Relaxed structures from a DFT study of interstitial H near the interface of SiO2 on 4H-SiC(1-100)

They can include metastable forms and reference structures, such as a clean host or a free molecule. Learned potentials proposed many of the starting structures, and made any amorphous part.

A periodic cell (C160H9O138Si224, charge +1), relaxed in HSE06:
531
Lattice="12.3112 10.0772 0 -12.3112 10.0772 0 -0.1149 0.7693 25.09" pbc="T T T"
Si -4.682 5.17 0.192
Si 4.527 5.274 0.186
C -4.54 7.074 0.207
C 7.769 7.085 0.231
C -7.696 7.193 0.162
C 1.498 7.184 0.249
C 4.614 7.191 0.165
H -9.266 10.03 0.185
H 3.04 10.031 0.19
Si -4.682 15.233 0.192
Si 4.533 15.356 0.181
C 1.499 17.26 0.249
Si 1.484 5.294 0.327
Si 1.49 15.369 0.328
Si -1.557 5.146 0.364
C -1.564 7.038 0.376
Si -1.551 15.217 0.378
C -1.558 17.11 0.395
Si 3.033 2.785 1.129
C -3.155 4.539 1.136
Si -9.242 7.762 1.14
Si -6.138 7.771 1.063
Si 3.056 7.762 1.146
Si 6.143 7.771 1.092
Si 3.033 12.863 1.129
C -3.158 14.624 1.135
C -6.227 14.662 1.058
C 6.082 14.651 1.058
Si -3.129 2.699 1.244
Si -0.008 2.653 1.172
C -0.005 4.537 1.186
C 3.04 4.679 1.195
Si -3.091 7.757 1.209
Si -0.027 7.761 1.194
Si 9.241 7.759 1.237
C -9.259 9.631 1.208
C -0.07 9.639 1.207
C 3.05 9.63 1.212
C 6.173 9.648 1.193
C 9.204 9.648 1.216
C -6.136 9.656 1.172
C -3.112 9.655 1.193
Si -0.008 12.723 1.173
Si -6.207 12.765 1.15
Si -3.121 12.77 1.241
Si 6.111 12.771 1.155
C -0.002 14.611 1.188
C 3.042 14.755 1.194
Si -0.01 17.838 1.2
C -0.067 19.715 1.212
C 1.535 2.088 2.037
Si -7.709 10.281 2.032
Si 4.588 10.282 2.048
C -7.754 12.182 2.01
C 1.538 12.164 2.039
C 4.561 12.177 2.004
C -1.566 2.08 2.074
Si -10.798 10.273 2.057
Si -4.639 10.266 2.101
Si -1.583 10.263 2.107
Si 1.503 10.271 2.055
Si 7.671 10.27 2.124
Si 10.742 10.266 2.123
C -4.672 12.165 2.077
C -1.562 12.16 2.081
C 7.639 12.161 2.087
Si -6.195 5.218 2.882
Si -3.126 5.213 2.924
Si 6.114 5.213 2.889
C -6.157 7.116 2.859
C 3.059 7.138 2.928
C 6.154 7.114 2.868
Si -3.128 15.284 2.931
C 3.06 17.216 2.925
Si -0.023 5.202 2.958
Si 3.049 5.25 2.959
C -3.098 7.107 2.956
C -0.02 7.102 2.95
Si -0.021 15.276 2.962
Si 3.052 15.329 2.957
C -3.103 17.182 2.964
C -0.02 17.178 2.952
Si -1.566 2.706 3.841
Si 1.518 2.708 3.822
C -4.663 4.594 3.806
C -1.58 4.591 3.82
C 1.516 4.597 3.847
C 4.59 4.6 3.81
Si -4.643 7.735 3.818
Si -1.559 7.732 3.844
Si 1.515 7.747 3.834
Si 7.666 7.736 3.832
Si -7.701 7.753 3.789
Si 4.602 7.753 3.799
C -10.805 9.635 3.83
C -7.71 9.642 3.81
C 1.505 9.635 3.83
C 4.599 9.64 3.818
Si -7.736 12.786 3.804
Si -4.655 12.78 3.838
Si -1.565 12.779 3.843
Si 1.519 12.784 3.823
Si 4.577 12.789 3.804
Si 7.656 12.786 3.845
C -4.663 14.67 3.808
C -1.58 14.668 3.821
C 1.518 14.674 3.848
C 4.591 14.677 3.809
Si 1.521 17.824 3.834
C -4.638 9.624 3.853
C -1.57 9.621 3.86
C 7.673 9.622 3.864
C 10.743 9.62 3.867
Si -1.554 17.809 3.851
Si -0.022 0.185 4.733
C -0.026 2.082 4.71
Si -9.257 10.261 4.705
Si -6.182 10.264 4.714
Si -3.103 10.258 4.74
Si -0.028 10.262 4.729
Si 3.049 10.262 4.709
Si 6.126 10.266 4.722
Si 9.21 10.261 4.748
C -9.263 12.158 4.701
C -6.196 12.157 4.693
C -3.107 12.156 4.72
C -0.025 12.159 4.712
C 3.05 12.158 4.7
C 6.115 12.158 4.695
C 9.205 12.156 4.721
Si -4.65 5.228 5.591
Si -1.572 5.226 5.6
Si 1.508 5.226 5.622
Si 4.59 5.226 5.59
C -7.71 7.124 5.574
C -4.641 7.118 5.592
C -1.563 7.115 5.612
C 1.514 7.12 5.612
C 4.601 7.123 5.577
C 7.67 7.116 5.597
Si -4.65 15.301 5.594
Si -1.572 15.301 5.603
Si 1.509 15.304 5.622
Si 4.591 15.305 5.587
C -1.563 17.192 5.615
C 1.514 17.198 5.612
Si -0.034 2.708 6.485
C -3.105 4.595 6.482
C -0.042 4.596 6.497
C 3.054 4.596 6.495
Si -6.176 7.745 6.475
Si -3.102 7.743 6.493
Si -0.03 7.742 6.506
Si 3.059 7.742 6.487
Si 6.134 7.745 6.48
C -9.262 9.631 6.48
C -6.178 9.632 6.481
C -3.096 9.632 6.505
C -0.029 9.63 6.499
C 3.048 9.631 6.482
C 6.133 9.632 6.486
C 9.216 9.631 6.509
Si -9.267 12.782 6.473
Si -6.186 12.78 6.461
Si -3.1 12.782 6.494
Si -0.033 12.784 6.486
Si 3.045 12.783 6.473
Si 6.125 12.783 6.464
Si 9.212 12.784 6.496
C -6.19 14.668 6.465
C -3.105 14.672 6.483
C -0.041 14.673 6.498
C 3.055 14.673 6.495
C 6.122 14.669 6.465
Si -3.101 17.82 6.498
Si -0.028 17.819 6.508
Si 3.062 17.819 6.485
C -0.028 19.707 6.501
C -7.722 12.154 7.324
C 4.589 12.155 7.325
C -1.559 2.088 7.395
C 1.498 2.079 7.354
Si -10.802 10.262 7.377
Si -7.72 10.26 7.355
Si -4.638 10.263 7.372
Si -1.559 10.266 7.397
Si 1.507 10.262 7.377
Si 4.589 10.261 7.358
Si 7.673 10.265 7.375
Si 10.754 10.267 7.4
C -4.646 12.157 7.35
C -1.559 12.165 7.394
C 1.498 12.157 7.354
C 7.665 12.157 7.351
C -6.166 7.117 8.241
C 6.144 7.116 8.244
Si -6.189 15.301 8.235
Si 6.123 15.303 8.233
Si -3.102 5.229 8.262
Si -0.05 5.226 8.282
Si 3.054 5.223 8.283
C -3.1 7.121 8.266
C -0.038 7.119 8.287
C 3.062 7.117 8.269
Si -3.102 15.305 8.264
Si -0.05 15.303 8.283
Si 3.054 15.3 8.282
C -3.1 17.198 8.268
C -0.037 17.195 8.288
C 3.062 17.194 8.269
Si 1.487 2.697 9.124
C -4.655 4.595 9.091
C 1.489 4.588 9.145
Si -7.689 7.732 9.14
Si -4.636 7.749 9.148
Si 4.622 7.732 9.142
C -7.714 9.616 9.118
C -4.629 9.634 9.14
C 4.596 9.615 9.119
C 7.682 9.634 9.142
Si -7.718 12.782 9.076
Si -4.647 12.785 9.118
Si 1.487 12.775 9.124
Si 4.593 12.783 9.077
Si 7.664 12.786 9.119
C -4.655 14.672 9.092
C 1.489 14.665 9.145
Si -1.558 2.714 9.184
C -1.584 4.606 9.208
C 4.608 4.594 9.163
Si -1.581 7.749 9.183
Si 1.513 7.743 9.152
Si 7.675 7.749 9.151
C -10.809 9.629 9.153
C -1.553 9.638 9.173
C 1.501 9.63 9.153
C 10.758 9.638 9.175
Si -1.559 12.79 9.183
C -1.584 14.682 9.208
C 4.609 14.671 9.163
Si -1.58 17.826 9.184
Si 1.514 17.82 9.152
C -9.259 12.123 9.904
C -6.201 12.147 9.949
C 3.052 12.123 9.904
Si -9.25 10.227 10.005
Si 3.06 10.227 10.005
Si -6.182 10.265 9.987
Si -3.094 10.275 10.042
Si 6.129 10.265 9.989
Si 9.218 10.275 10.043
C 6.11 12.147 9.95
C -3.115 12.158 10.013
C 9.196 12.158 10.014
C -0.014 2.097 10.102
Si -0.023 10.271 10.083
C -0.014 12.175 10.102
Si -0.022 20.348 10.084
Si -4.663 5.235 10.838
Si -4.663 15.312 10.838
Si 1.48 5.235 10.912
C -7.645 7.114 10.924
C -4.631 7.134 10.929
C 1.517 7.126 10.927
C 4.666 7.113 10.925
C 7.68 7.134 10.931
Si 1.481 15.312 10.913
C 1.517 17.203 10.927
Si 4.648 5.22 10.974
Si -1.596 5.258 11.015
C -1.602 7.151 10.988
Si -1.595 15.334 11.015
Si 4.648 15.297 10.974
C -1.602 17.228 10.989
Si -9.276 12.776 11.6
Si 3.035 12.776 11.601
C 3.033 4.587 11.732
Si -6.244 12.753 11.701
Si 6.067 12.754 11.702
C 3.033 14.664 11.732
C -3.193 4.565 11.776
Si 3.11 7.696 11.767
Si -6.136 7.806 11.823
Si -0.032 7.762 11.803
Si 6.175 7.806 11.824
C -9.236 9.568 11.786
C 3.075 9.568 11.785
C -6.172 9.68 11.751
C -3.089 9.698 11.83
C 6.139 9.68 11.752
C 9.222 9.698 11.831
Si -3.102 12.764 11.784
Si 9.209 12.764 11.785
C -6.104 14.626 11.844
C -3.193 14.642 11.776
C 6.207 14.626 11.844
Si -0.031 17.839 11.804
Si 3.111 17.773 11.767
Si -0.013 2.752 11.918
C -0.047 4.649 11.92
Si -3.139 7.822 11.866
C -0.019 9.626 11.878
Si -0.013 12.829 11.917
C -0.047 14.725 11.921
Si -3.138 17.899 11.867
C -0.018 19.703 11.88
C 1.615 2.051 12.644
Si -7.719 10.281 12.64
Si 4.592 10.281 12.64
C 1.614 12.128 12.644
C -7.797 12.17 12.577
C -4.708 12.2 12.624
C 4.514 12.17 12.578
C 7.603 12.201 12.625
C -1.576 2.089 12.705
Si -10.74 10.223 12.682
Si 1.571 10.223 12.681
Si -4.663 10.334 12.66
Si 7.648 10.335 12.66
C -1.576 12.166 12.704
Si -1.549 10.294 12.785
Si 10.762 10.295 12.786
O -3.618 4.944 13.128
O -3.618 15.021 13.128
O 3.28 6.923 13.219
O 3.28 17 13.218
O -0.077 7.102 13.302
O -0.079 17.177 13.303
Si 2.984 5.334 13.436
O -5.927 7.507 13.45
Si 2.984 15.411 13.436
O 6.384 7.507 13.451
O -3.342 7.569 13.496
Si -5.158 14.523 13.504
Si 7.153 14.524 13.506
O -3.342 17.647 13.497
Si 0.079 5.508 13.607
Si 0.078 15.584 13.608
H -1.644 2.479 13.729
H -1.644 12.556 13.728
O 2.122 2.527 13.923
O 2.121 12.604 13.923
O -4.998 12.913 13.861
O 7.313 12.913 13.862
H -7.679 9.831 14.045
H 4.632 9.83 14.045
Si -8.55 12.857 14.109
Si 3.76 12.857 14.11
O 1.561 5.248 14.179
O -10.579 9.718 14.213
O -4.703 9.729 14.174
O 1.734 9.716 14.211
O 7.608 9.73 14.175
O 1.56 15.325 14.179
O 3.997 4.404 14.309
Si -4.656 8.103 14.322
Si 7.655 8.104 14.321
O 3.996 14.481 14.31
O -1.487 9.84 14.361
O 10.821 9.839 14.361
O -5.681 5.121 14.841
O -0.922 5.097 14.803
O -5.682 15.197 14.839
O -0.922 15.17 14.806
O -8.117 12.166 15.476
O 4.191 12.167 15.478
O 2.792 7.746 15.747
Si 1.765 9.008 15.658
O 2.792 17.823 15.742
Si 1.765 19.083 15.659
O -4.657 7.83 15.915
O 7.655 7.832 15.916
Si -1.125 9.424 15.888
Si -1.123 19.501 15.887
O 0.239 8.541 15.957
O 0.238 18.616 15.956
O -1.28 3.103 16.446
Si -0.965 4.689 16.366
Si -0.967 14.762 16.368
Si -6.204 15.24 16.361
Si 6.109 15.242 16.364
O -7.233 6.413 16.455
O 5.079 6.414 16.453
O -1.287 13.179 16.454
O -2.354 8.683 16.597
O -2.353 18.767 16.605
O -10.02 10.101 16.744
O 2.294 10.105 16.739
Si -8.322 7.53 16.826
Si 3.993 7.532 16.826
O -0.806 10.702 16.803
O 11.513 10.703 16.8
Si -8.107 12.918 16.908
Si 4.204 12.92 16.909
O -6.821 13.867 16.948
O 5.489 13.869 16.948
O 2.962 3.855 17.102
O 0.459 4.931 17.135
O -2.173 5.449 17.101
O -7.681 9.026 17.085
O 4.633 9.028 17.085
O 2.959 13.93 17.108
O 0.457 15.006 17.138
O -2.174 15.529 17.103
O -4.878 5.267 17.233
Si -3.805 8.357 17.226
Si 8.506 8.357 17.226
O -4.879 15.348 17.229
Si -0.608 2.044 17.463
Si -0.615 12.118 17.471
O 0.938 2.43 17.719
Si -8.711 10.153 17.707
Si 3.602 10.156 17.703
O 0.933 12.503 17.718
Si 1.539 3.93 17.837
Si 1.534 14.002 17.84
O -8.118 11.648 17.918
O 4.198 11.649 17.918
Si -3.514 5.537 17.998
O -4.531 9.639 17.959
O 7.775 9.638 17.964
Si -3.516 15.613 17.996
O 3.274 7.113 18.223
O 3.26 17.191 18.217
O -3.641 7.144 18.324
O -3.643 17.222 18.326
O -1.277 2.157 18.924
O -1.279 12.236 18.933
O -3.443 4.375 19.147
O -9.108 9.606 19.182
O 3.2 9.611 19.178
O -3.454 14.457 19.151
O 1.811 4.341 19.374
O 1.801 14.411 19.379
Si -8.964 8.03 19.549
Si 3.326 8.037 19.55
Si -4.303 10.207 19.493
Si 8.011 10.218 19.488
O -2.734 9.804 19.638
O 9.582 9.802 19.63
O -4.438 11.869 19.771
O 7.881 11.871 19.784
O -7.492 7.778 20.149
O 4.793 7.794 20.182
Si -3.772 13.327 20.298
Si 8.548 13.342 20.309
O -0.601 18.26 20.349
O -0.621 8.186 20.366
Si -1.033 2.193 20.52
O 2.072 7.645 20.457
O -5.307 9.324 20.467
O 7.016 9.328 20.48
Si -1.045 12.261 20.532
O 2.098 17.717 20.474
Si -1.614 19.483 20.715
Si -1.649 9.396 20.758
Si 1.208 4.36 20.869
Si 1.201 14.428 20.875
O 0.189 3.113 21.015
O 11.535 10.75 21.039
O 0.175 13.191 21.026
O -2.416 2.804 21.088
O 0.401 5.761 21.055
Si 0.609 7.368 21.07
Si -6.204 8.078 21.068
Si 6.098 8.088 21.064
O -0.795 10.746 21.056
O -2.427 12.891 21.088
O 0.404 15.84 21.06
Si 0.633 17.443 21.069
O 6.933 6.701 21.248
O -5.38 6.688 21.252
O -4.557 14.258 21.427
O 7.779 14.267 21.438
O 2.431 4.16 21.95
O 9.71 8.978 21.939
O -2.635 8.985 21.962
O 2.426 14.23 21.953
Si -4.548 15.711 22.148
Si -4.515 5.657 22.167
O -3.076 6.433 22.362
O -3.09 16.485 22.364
O -6.825 8.358 22.528
O 0.633 7.904 22.582
O 5.529 8.378 22.552
O 0.617 17.993 22.58
Si -2.837 17.928 23.008
Si -2.937 7.896 23.08
O -9.372 8.976 23.134
O 2.942 8.97 23.129
Si 2.739 4.515 23.498
Si 2.741 14.59 23.498
Si -7.831 8.936 23.623
Si 4.47 8.927 23.628
O -4.997 5.471 23.719
Si 1.407 8.795 23.658
O -11.547 10.303 23.702
O 0.774 10.306 23.704
O -5.009 15.582 23.708
Si 1.415 18.873 23.658
O 4.091 5.427 23.764
H 7.777 9.299 23.766
O -7.339 10.498 23.756
O 4.975 10.492 23.763
O 4.091 15.498 23.764
O 1.459 5.426 23.92
O -4.307 8.242 23.925
O 7.992 8.307 23.875
O 7.661 10.82 23.918
O 10.495 10.94 23.926
O -4.659 10.983 23.879
O -1.812 10.952 23.913
O 1.459 15.502 23.92
H -1.619 5.497 24.044
H -1.616 15.597 24.048
O -1.663 8.116 24.062
O -1.688 18.199 24.081
Si -0.314 1.039 24.591
O 2.86 3.271 24.573
Si -0.324 11.116 24.582
Si -6.133 11.197 24.57
Si 6.153 11.183 24.609
Si -3.236 11.287 24.619
O 2.866 13.344 24.573
Si 9.097 11.279 24.662
O -0.098 2.656 24.782
O -0.087 12.733 24.783
O -6.344 12.807 24.76
O 6.023 12.787 24.76
O -3.227 12.909 24.828
O 9.021 12.885 24.828
